{"formula": "CrMoP2", "sg": "P-3m1", "xc": "HSE", "density of states within about 0.4 eV of the Fermi energy [states/eV per atom]": 0.318}
{"formula": "MnFe6Al5", "sg": "Cmmm", "xc": "AM05", "density of states within about 0.4 eV of the Fermi energy [states/eV per atom]": 1.226, "spin polarization near the Fermi level [%]": -14.46, "largest on-site spin moment [Bohr magnetons]": 1.765}
{"formula": "AgTe₂O₅", "sg": "C2/c", "case": "-1.6% equibiaxial strain in (001)", "xc": "EV93", "density of states within about 0.4 eV of the Fermi energy [states/eV per atom]": 0.245}
{"formula": "HfMo₂VO₈", "sg": "C222", "xc": "r²SCAN", "remark": "not the ground state", "density of states within about 0.4 eV of the Fermi energy [states/eV per atom]": 0.454, "spin polarization near the Fermi level [%]": 95.38, "largest on-site spin moment [Bohr magnetons]": 1.585}
{"formula": "In3TiSn2O6", "sg": "C2/c", "xc": "BEEF-vdW", "density of states within about 0.4 eV of the Fermi energy [states/eV per atom]": 0.218}
{"formula": "C₁₈H₁₀F₂N₂O₄", "sg": "P1̄", "case": "at p = 3 GPa", "xc": "r2SCAN+rVV10", "density of states within about 0.4 eV of the Fermi energy [states/eV per atom]": 0.075}
{"formula": "Sn₃VS₂Se₆", "sg": "P3m1", "xc": "r2SCAN+rVV10", "density of states within about 0.4 eV of the Fermi energy [states/eV per atom]": 0.264, "spin polarization near the Fermi level [%]": 67.26, "largest on-site spin moment [Bohr magnetons]": 1.611}
{"formula": "RuRhNi₂Cu₈", "sg": "I4/mmm", "xc": "r²SCAN", "density of states within about 0.4 eV of the Fermi energy [states/eV per atom]": 0.709, "VRH shear modulus G [GPa]": 60.44, "Hill-averaged Young's modulus [GPa]": 163.5, "elastic stiffness constant C11 [GPa]": 240.3, "elastic stiffness constant C12 [GPa]": 151.0, "elastic stiffness constant C13 [GPa]": 169.4}